Simulation summary

Q: What does rev-vdW-DF2 give for the band of the Al-Cl stretch of Cl bonded to Al and Mo (mixed with the motion of the slab's own bonds; the lower in wavenumber of 2 such; 2 modes per cell) at the reacting site after the step MoCl4* → MoCl3* + Cl* (earlier: MoCl5 dissociates at its bond to Cl) on uncovered (111) face of aluminum (1.1 nm² surface cell) (remark: the product may have lower forms)?
A: The average interatomic distance in the bonds that stretch is 2.260 angstrom.

Q: What does optB88-vdW//rev-vdW-DF2 give for atomic H adsorbed on Ni-terminated δ-Ni2Si(100) (axes b < a < c) precovered with 5.7 Cl per nm² (1.05 nm² cell) (remark: the same calculation in rev-vdW-DF2 missed its lab check on clean surfaces)?
A: The E<sub>f</sub> [reference species: H<sub>2</sub>(g)] is -0.23 eV and the shift in adsorption energy vs. the clean surface (positive if weaker) is -0.01 eV.

Task: estimate the LAK on r2SCAN geometries result for a Zn atom (bonded to 5 O; 3.85 Å from the defect) at an O vacancy holding one H (charge -1; as H on metal; the missing O was bonded to 2 Ga and 2 Zn; nearest metals Ga at 1.8 Å, Zn at 2.2 Å, Ga at 2.4 Å, Zn at 3.3 Å and Ga at 3.6 Å) in In-Ga-Zn oxide (amorphous, 1:3:2 metal atomic ratio) (remark: such values missed their lab check; a learned potential made the glass; metals trap two of the electrons, and in HSE06 such forms are almost never as stable as charge +1).
Answer: ⁶⁷Zn quadrupole coupling constant (C_Q) -15.3 MHz

Q: What does r2SCAN+rVV10 give for the band of the antisymmetric deformation of CH3 bonded to N (mixed with the umbrella of CH3 bonded to N; the higher in wavenumber of 2 such; 2 modes per cell) at the reacting site before the step SiMe3* → SiMe2* + Me* (earlier: SiMe3(NMe2) dissociates at its bond to NMe2) on uncovered (0001) face of ruthenium (1.0 nm² surface cell) (remark: such values missed their lab check in r2SCAN+rVV10)?
A: The intensity-weighted ⟨ν̃_harm⟩ is 1489 1/cm and the harmonic freq. (deuterated, H → D) is 1128 1/cm.

Q: What does RPBE//r2SCAN+rVV10 give for the removal of one surface atom as H2O(g) on a-Si<sub>2</sub>N<sub>2</sub>O bearing 1.7 NH<sub>2</sub>, 3.4 OH and 3.4 NH nm⁻², after adsorption of 6.8 HCl nm⁻² (1.18 nm² supercell) (remark: not checked against measurements; a rebuilt layer, which a real surface needn't reach; an upper bound; one patch of a glass that a learned potential made; the starting surface has a lower form)?
A: The lowest removal energy found among the sites, with any ligands supplied by the surface is 1.40 eV.

Q: What does rev-vdW-DF2 give for the band of the O-H stretch of OH bonded to two Hf (one mode per cell) at the reacting site after the step O-H* + MoO2Cl2 → O-MoO2Cl* + HCl on hydroxylated monoclinic HfO<sub>2</sub>(001) (bridging OH density 7.6 nm⁻²) (1.1 nm² surface cell) (remark: the product may have lower forms)?
A: The average interatomic distance in the bonds that stretch is 0.970 angstrom.

Task: estimate the DFT-r2SCAN result for a near-interface hydrogen interstitial in a-Al<sub>2</sub>O<sub>3</sub>/bixbyite-In<sub>2</sub>O<sub>3</sub>(001) (2.6 Å into the bixbyite In2O3 from interface 2, bonded to 1 O at charge +1, bonded to 1 Al + 1 In at charge -1) (remark: one site in one model; a metastable level in HSE06; not converged with the cell's size; its depth differs with its charge; the same calculation in HSE06 missed its lab check).
Answer: thermodynamic charge transition level ε(0/-1) above the valence-band maximum of bixbyite In<sub>2</sub>O<sub>3</sub> 0.77 eV

Task: estimate the dielectric-dependent r2SCAN hybrid on r2SCAN geometries result for C substituting for Si at the 30° Si-core basal Shockley partial in SiC (space group P6<sub>3</sub>mc, hexagonal) (4H polytype, Burgers vector 1/3⟨1-100⟩, line along ⟨11-20⟩, glide plane (0001), core structure: glide set, with its core atoms paired along the line, one defect per 12.3 Å of line) (remark: the same calculation in r2SCAN missed its lab check in Si).
Answer: defect–dislocation binding energy for q = 0, positive for attraction 1.69 eV

Task: estimate the DFT (LDA) result for layered hexagonal (held flat) AlN with Be on 8.33% of the cation sites and Zr on 8.33% of the cation sites (stress-free, one quasi-random Al40Be4Zr4N48 cell) (remark: not checked against measurements).
Answer: relative energy with respect to the wurtzite phase 143.2 meV per formula unit

Q: What does DD-PBE0 on HSE06 geometries give for a substitutional Be impurity at the Al site in corundum (Al<sub>2</sub>O<sub>3</sub>) (charge +1, spin 1, about C1 symmetry, nucleus: O with 3 Al at 1.81 to 1.86 Å, 2.63 Å from the atom with the most spin)?
A: The ¹⁷O hyperfine coupling (A<sub>xx</sub> + A<sub>yy</sub> + A<sub>zz</sub>)/3 is -4.79 MHz, the anisotropic ¹⁷O hyperfine coupling constant b (A∥ = a + 2b) is -3.26 MHz, the ¹⁷O C<sub>Q</sub> is 3.42 MHz and the net unpaired spin inside the atomic Voronoi polyhedron is 0.042 electrons.

Task: estimate the CCSD(T)//ωB97X-D3(BJ) result for gaseous SiPhF3 (name: trifluoro(phenyl)silane) (remark: not checked against measurements; the ion is at best metastable).
Answer: anion VDE 0.19 eV

Task: estimate the RPBE//rev-vdW-DF2 result for the reaction Ir(acac)(CO)2* + O* → Ir(CH3C(O)CHC(CH2)O)(CO)2* + OH* on Ir(100) (acac: acetylacetonate) (remark: no saddle was found on the path).
Answer: E<sub>max</sub>(proposed path) − ΣE(separately adsorbed reactants) 0.85 eV